Relaxed structures from a DFT study of gaseous Fe(CO)4(NMe3); name: tetracarbonyl(trimethylamine)iron

They can include metastable forms and fragments. An ion may have rearranged or come apart. Learned potentials proposed many of the starting structures.

The neutral form of Fe(CO)4(NMe3) (7 C, 1 Fe, 9 H, 1 N and 4 O atoms, singlet), relaxed in ωB97X-D3(BJ):
22
pbc="F F F"
Fe -0.031 -1.017 -0.936
C -1.083 -0.01 -2
O -1.753 0.62 -2.688
C 1.763 -0.931 -1.1
O 2.905 -0.889 -1.216
C -0.074 -2.327 -2.144
O -0.104 -3.167 -2.92
C -0.769 -2.125 0.28
O -1.238 -2.845 1.043
C 0.833 0.165 1.678
N 0.017 0.552 0.509
C 0.598 1.781 -0.071
C -1.347 0.869 0.985
H 0.854 0.983 2.421
H 1.86 -0.056 1.361
H 0.412 -0.733 2.147
H 1.621 1.585 -0.414
H 0 2.109 -0.93
H 0.619 2.589 0.682
H -1.313 1.682 1.732
H -1.973 1.185 0.141
H -1.799 -0.019 1.442

The cation of Fe(CO)4(NMe3) (7 C, 1 Fe, 9 H, 1 N and 4 O atoms, charge +1, doublet), relaxed in ωB97X-D3(BJ):
22
pbc="F F F"
Fe 0.015 -0.882 -0.979
C -1.567 -0.176 -1.731
O -2.513 0.187 -2.228
C 1.8 -1.375 -0.607
O 2.859 -1.727 -0.436
C 0.171 -1.89 -2.524
O 0.262 -2.509 -3.466
C -0.825 -2.239 0.094
O -1.318 -3.01 0.756
C 0.856 0.238 1.671
N 0.058 0.609 0.475
C 0.686 1.787 -0.175
C -1.293 0.992 0.96
H 0.816 1.048 2.417
H 1.907 0.079 1.399
H 0.452 -0.678 2.123
H 1.7 1.532 -0.511
H 0.088 2.1 -1.041
H 0.75 2.63 0.534
H -1.207 1.761 1.746
H -1.893 1.409 0.143
H -1.804 0.115 1.379

The anion of Fe(CO)4(NMe3) (7 C, 1 Fe, 9 H, 1 N and 4 O atoms, charge -1, doublet), relaxed in ωB97X-D3(BJ):
22
pbc="F F F"
Fe 1.33 -2.083 -1.652
C 0.304 -1.044 -2.656
O -0.369 -0.356 -3.307
C 2.174 -0.816 -0.727
O 2.69 0.048 -0.143
C 2.233 -2.915 -2.949
O 2.79 -3.429 -3.83
C 0.055 -3.001 -0.81
O -0.814 -3.561 -0.278
C -0.762 -0.04 1.526
N -1.272 1.271 1.146
C -0.582 1.778 -0.033
C -1.183 2.207 2.248
H 0.303 -0.006 1.842
H -0.827 -0.733 0.676
H -1.362 -0.446 2.357
H -0.681 1.063 -0.862
H -1.032 2.735 -0.343
H 0.503 1.938 0.145
H -0.133 2.386 2.577
H -1.618 3.177 1.957
H -1.748 1.825 3.114
